{"compound": "Bi(SeO3)Cl", "space_group": "P212121, No. 19", "method": "r²SCAN", "remark": "signs depend on the cell's orientation", "second-order non-linear optical coefficient d14 [pm/V]": -1.86}